crystal, system, functional, remark, result
adsorbed MoOI3 on Mo(321), -, rev-vdW-DF2, "a pose with a barely broken bond is lower; some starts fell apart, so it may be short-lived", zero-point energy change on adsorption (ΔZPE) 0.01 eV; q_ads (Bader) -1.60 e; work function change upon adsorption at one adsorbate per 1.11 nm² -0.09 eV; highest unscaled harmonic adsorbate frequency ω_max 509 cm-1
MeCpH adsorbed on Ir(211), MeCpH: 1-methylcyclopentadiene, rev-vdW-DF2, -, zero-point energy change on adsorption (ΔZPE) 0.04 eV; q_ads (Bader) -0.03 e; work function change upon adsorption at one adsorbate per 1.09 nm² -0.91 eV; highest unscaled harmonic adsorbate frequency ω_max 3096 cm-1
adsorbed BHF2 on Ru(0001), -, rev-vdW-DF2, -, zero-point energy change on adsorption (ΔZPE) -0.05 eV; q_ads (Bader) -0.31 e; work function change upon adsorption at one adsorbate per 1.02 nm² 0.18 eV; highest unscaled harmonic adsorbate frequency ω_max 1780 cm-1
CH3CHNCH3 on Al-terminated θ-CuAl2(001), -, rev-vdW-DF2, -, zero-point energy change on adsorption (ΔZPE) 0.04 eV; q_ads (Bader) -1.62 e; work function change upon adsorption at one adsorbate per 1.46 nm² -0.29 eV; highest unscaled harmonic adsorbate frequency ω_max 2990 cm-1